First-principles data

1. triclinic NaH2Sb3O9 [P-1, No. 2]: PBE (remark: doubtful: it includes the strain energy of another functional's geometry) energy of formation -1.22 eV per atom
2. cubic ordered ZnS0.5Se0.5 [F-43m, No. 216]: PBEsol (remark: doubtful: it includes the strain energy of another functional's geometry) energy of formation -0.72 eV per atom
3. anti-Ruddlesden-Popper Sr4P2O [I4/mmm, No. 139], +1.5% biaxial strain parallel to (001): HSE06@PBE calculated band gap 1.99 eV
4. trigonal ordered Zn0.5Hg0.5Te [P3m1, No. 156], at the lattice parameters of CdHgTe2: PET-MAD-S 1.6 (machine-learned potential) elastic constant C44 14.55 GPa, Poisson's ratio (Hill average) 0.221, longitudinal speed of sound in a polycrystal 2.770 km/s, transverse speed of sound in a polycrystal 1.657 km/s, elastic Debye temperature 166.2 K
5. rhombohedral BaAl2SnO6 [R32, No. 155]: SevenNet-0 (machine-learned potential) lowest optical phonon at the zone centre (negative if imaginary) -213.2 cm⁻¹
6. tetragonal Ni6InSn [P4/mmm, No. 123]: BLYP volume 13.8 Å³ per atom
7. wurtzite ZnSe [P63mc], -1% biaxial strain in the (0001) plane: PBEsol energy relative to the unstrained cell 2.213 meV/atom, mean in-plane stress, positive in tension -1.363 GPa
8. tetragonal SrTi2SnO6 [P4/mmm, No. 123]: PBEsol lowest optical phonon at the zone centre (negative if imaginary) -158.4 cm⁻¹
9. tetragonal SrAl2TiO6 [P4/mmm, No. 123], at the lattice parameters of SrAl2ZrO6: PBEsol mean electron mass 0.90 electron masses
10. trigonal GeSi5C6 [P3m1, No. 156], -4.5% biaxial strain parallel to (0001): GFN1-xTB (tight binding) energy relative to the unstrained cell 74.63 meV/atom, mean in-plane stress, positive in tension -24.72 GPa
11. orthorhombic Sn4CGe3 [Amm2, No. 38]: PBEsol density 5.838 g/cm³, mean distance to the nearest neighbour 2.429 Å, lattice constant a 4.125 Å, lattice constant b 8.295 Å, lattice constant c 11.71 Å, mean distance from the Sn site to its first shell of neighbours 2.446 Å
12. orthorhombic ordered Sn0.25Si0.75O2 [Cmmm, No. 65]: HSE06 calculated smallest direct gap 5.733 eV
13. LuFeCrO4 [R3m]: PBE volume 12.3 Å³ per atom
14. orthorhombic copper cobalt tin sulphide (Cu2CoSnS4) [Fmm2, No. 42], under uniaxial strain of +1% in the [010] direction: PBEsol largest spin moment on one atom 1.820 μB, energy relative to the unstrained cell 0.436 meV/atom, uniaxial stress, positive in tension 0.863 GPa
15. orthorhombic ordered PbZr0.5Ti0.5O3 [Pmm2, No. 25], +1% biaxial strain parallel to (001): MACE-MPA-0 (machine-learned potential) volume 14.6 Å³ per atom
16. SnGe3S4 [C2/m]: PET-MAD-S 1.6 (machine-learned potential) lowest optical phonon at the zone centre (negative if imaginary) -101.9 cm⁻¹